Crystal, Method, Remark, Thermochemical onset at 0 K [eV]
gas-phase dissociative ionization e⁻ + Ru(EtCp)Et(CO) → RuEt(CO)⁺ (rearranged) + EtCp + 2 e⁻, ωB97M-V//ωB97X-D3(BJ), not checked against measurements; a ground state's spin is unsure, 11.05
gas-phase dissociative ionization e⁻ + BMe(NEt2) → BMe + NEt2⁺ (rearranged) + 2 e⁻, PBE0-D3(BJ)//ωB97X-D3(BJ), not checked against measurements, 9.45
gas-phase dissociative ionization e⁻ + ZnEt(OSiMe3) → Zn(OSiMe3) + C2H5⁺ + 2 e⁻, r2SCAN-D4//ωB97X-D3(BJ), not checked against measurements, 11.07
gas-phase dissociative ionization e⁻ + SnMe(NH2) → SnMe⁺ + NH2 + 2 e⁻, B2GP-PLYP-D3(BJ)//ωB97X-D3(BJ), not checked against measurements, 9.96